Calculated properties

crystal	symmetry	system	functional	result
orthorhombic TiBi2	Fddd	(010)-oriented surface, terminated by Bi over Ti2Bi2	r2SCAN	outward relaxation of surface Bi atoms relative to the slab center 0.02 Å
orthorhombic Sr2IrSi3	Fmmm	(010)-oriented surface, terminated by a half-occupied layer of Sr over IrSi3	r2SCAN	outward relaxation of surface Sr atoms relative to the slab center -0.33 Å
KAu(IO3)4	C2	(100) surface, ending in half a plane of O over half a plane of O and I	r2SCAN	outward relaxation of surface O atoms relative to the slab center 0.11 Å
monoclinic Ca3Ga2N4	C2/c	(110)-oriented surface, terminated by Ca over N	r2SCAN	outward relaxation of surface Ca atoms relative to the slab center -0.03 Å